Computed values

SrGdAl<sub>3</sub>O<sub>7</sub> [Cmm2] by PBE+U → net spin moment 0.58 μB per atom
PrAu2Al2 [#129], +1.5% (110) biaxial strain by DFT-PBEsol → net spin moment 0.48 μB per atom
Ba<sub>2</sub>CaIrO<sub>6</sub> [Fm-3m] by LAK → net spin moment 0.30 μB per atom
BiFeO<sub>3</sub> [R3m] by DFT-r2SCAN → net spin moment 0.87 μB per atom [expt.: BiFeO3 (perovskite): saturation moment per atom 0.01 μB (in a saturating field, 5 K, weak ferromagnetism of canted antiferromagnet, epitaxial film, SQUID magnetometry)]
MnFe<sub>3</sub> [C2/m], +3% [001] uniaxial strain by DFT-PBE → net spin moment 0.00 μB per atom
NiCr<sub>2</sub>S<sub>2</sub>O<sub>10</sub> [P-1] by DFT-r2SCAN → net spin moment 0.27 μB per atom
MoPtSe<sub>4</sub> [Cmmm] by WC → net spin moment 0.10 μB per atom
InCr<sub>2</sub>FeO<sub>4</sub>I<sub>4</sub>, nanosheet by DFT-PBEsol (remark: not the ground state) → net spin moment 0.89 μB per atom
MnB2 [P6/mmm], +6.75% shear strain between [11-20] and [0001] by WC (remark: not the ground state) → net spin moment 0.61 μB per atom [expt.: unstrained MnB2 (AlB2 type, P6/mmm): saturation moment per atom 0.0833 μB (bulk magnetic measurements)]
EuPb<sub>3</sub> [P4/mmm] by optB88-vdW+U → net spin moment 0.00 μB per atom
Heusler MnNi2Ge [Fm-3m], +3% uniaxial strain along [001], other dimensions held by DFT-PBEsol → net spin moment 0.98 μB per atom
Ba<sub>2</sub>BiVO<sub>6</sub> [P4/mmm] by DFT-PBEsol → net spin moment 0.04 μB per atom
FeCo<sub>2</sub>Ni<sub>4</sub>Zn [Pmm2] by vdW-DF2 → net spin moment 0.97 μB per atom
SrMnF<sub>4</sub> [I4/mcm], cell parameters taken from CaMnF<sub>4</sub> by DFT-PBE → net spin moment 0.83 μB per atom
Cu2MnSn [Cmcm], -2.25% biaxial strain in the (100) plane by DFT-PBEsol → net spin moment 0.82 μB per atom [expt.: unstrained Cu2MnSn (Fm-3m): saturation moment per atom 1.02 μB]
Cd<sub>3</sub>MnAs<sub>2</sub>I<sub>2</sub> [P3m1], +2% [1-100] uniaxial strain by DFT-PBEsol → net spin moment 0.62 μB per atom